Computed values

The reaction O-InMe2* + tBuOH → O-InMe(OtBu)* + CH4 (co-reactant's ligand exchange; following O-H* + InMe3 → O-InMe2* + CH4; the grafted In is bonded to one O and one OH of the surface) on α-cristobalite SiO2(101) at a hydroxyl coverage of 4.9 nm⁻² (one OH per silanol Si) (cell area 1.63 nm²) was studied in HSE06-D3(BJ)//r2SCAN+rVV10, where its calculated E_gap (thin slab, incl. surface states, before reaction) equals 5.89 eV, its slab HOMO energy vs. vacuum before reaction equals -7.14 eV, its pre-reaction slab LUMO (vs. vacuum) equals -1.25 eV, its calculated transition-state bandgap of the thin slab with surface states included equals 6.05 eV, its calculated band gap of the thin slab after the reaction step (surface states included, any gas-phase product removed) equals 5.98 eV and its E_HOMO (slab, vs. vacuum, after reaction, any gas product removed) equals -7.16 eV.
Within r2SCAN+rVV10, the etch step ClF3(g) → ClF (near the surface, with no covalent bond to it) + 2 F (each on 1 Ge) (ClF3 breaking its Cl-F bond) on bare Ge(111), with adatoms and rest atoms (2×2) (1.66 nm² cell) (remark: its k-points omit Γ, so the gap may be too wide) is found to have a calculated electronic gap of the starting thin slab model, counting surface states of 0.59 eV and a calculated bandgap of the thin slab with surface states in the adsorbed-product configuration of 0.54 eV.